| Compound | Case | Method | Remark | Stable charge state in the p-type limit (EF at the top of the 4H-SiC valence band) [e] | Stable defect charge in the n-type limit (EF = E_CBM) of 4H-SiC [e] |
|---|---|---|---|---|---|
| hydrogen interstitial near the interface of nitrided SiO2 on polar 4H-SiC surfaces | in a-SiO2 at a distance of 0.2 Å from interface 2, where the 4H-SiC (000-1) C face meets nitrided SiO2, attached to 1 N when q = +1 and 1 C when q = -1 | HSE06 | one site in one model; shallow levels aren't counted; includes a wider rearrangement of the stack; its rebonding leaves an atom further out short of a bond | 1 | -1 |